DFT results

formula, symmetry, theory, result
W3As4Se12, "P31m, No. 157", HSE06, calculated bandgap energy 0.93 eV
NiSn2O5, "P63/mmc, No. 194", r²SCAN+U+rVV10, volume 12.0 Å³/atom